Simulation summary

| Compound | Case | Method | Remark | Vertical dissociation energy for removing a neutral hafnium atom at fixed geometry [eV] |
|---|---|---|---|---|
| monoclinic HfO₂(1̄11), initially bare, with O replaced by 2 F at 3.1 per nm² | recoil ejection of Hf from the surface, kick along the outward normal to Hf, 4 Hf-O and 3 Hf-F bonds to the surface, 1.78 Å below the highest atom, 1.31 nm² cell at 0 K | HSE06 on r²SCAN geometries | not checked against measurements | 26.23 |